* arsenopyrite (FeAsS), +6.75% shear deformation between [100] and [010]: DFT (PBE) mean electron effective mass 2.91 m_e
* tetragonal PbAl<sub>2</sub>TiO<sub>6</sub> (space group No. 121), P = 20 GPa: DFT (PBE) (remark: doubtful) mean electron effective mass 1.35 m_e
* orthorhombic Pb<sub>2</sub>ZrTiO<sub>6</sub> (space group No. 25): vdW-DF (remark: doubtful) mean electron effective mass 1.18 m_e
* triclinic ordered InSe<sub>0.25</sub>S<sub>0.75</sub> (space group No. 1), (001) in-plane biaxial strain of -0.75%: PBEsol+D3 mean electron effective mass 0.28 m_e
* Ca2AlTaO6 (space group P4/mmm): DFT (PBE) mean electron effective mass 0.42 m_e
* ZrSnO4 (space group C2), +1.5% biaxial strain in the (001) plane, other dimensions held: DFT (LDA) (remark: doubtful: a control may not isolate what it is meant to, or may not be quite as described) mean electron effective mass 0.73 m_e
* AlCl3 (space group C2/m), under an applied pressure of 1 GPa: PBE+D3(BJ) mean electron effective mass 0.95 m_e
* trigonal Mg<sub>6</sub>S<sub>5</sub>Te (space group No. 156): revPBE mean electron effective mass 0.26 m_e